DFT results

Compound	Symmetry	System	measured	Functional	Remark	Result
ordered Zr0.5Ti0.5O2	P2/c, no. 13	-	ZrTiO4 (Pbcn): formation enthalpy -2024.1 kJ/mol (298 K)	AM05	-	heat of formation -3.28 eV atom⁻¹
zinc aluminum selenide	I-4, no. 82	-	-	MACE-MPA-0 (machine-learned potential)	-	heat of formation -0.85 eV atom⁻¹
MgAl4	P-1, no. 2	-	-	EAM (force field)	doubtful; without LO-TO splitting	highest Γ-point phonon frequency 323 cm-1
LaAu	Pm-3m	(110) surface, 10.5 Å film	-	GGA-PBEsol	-	γ_surf 0.79 J m⁻²
Ta3Cl8	-	2D form	-	PET-OMAD-S (machine-learned potential)	-	heat of formation -1.31 eV atom⁻¹
Pb2SeTe	R-3m	(11-20) surface, 9.0 Å film	-	r²SCAN	-	ionization energy 4.99 eV
NaNCO	R3m, no. 160	point defect Cd(Na), 1 in every 8 substituted	-	r²SCAN	-	theoretical maximum gap around the Fermi energy 3.347 eV; theoretical occupied-unoccupied gap 0.000 eV
VWSi4	Cmmm, no. 65	-	-	PET-OMAD-S (machine-learned potential)	-	heat of formation -0.50 eV atom⁻¹